First-principles data

1. Mg3Ni2(010) surface (space group Cmmm): RPBE hydrogen adsorption energy calculated with the RPBE functional -0.34 eV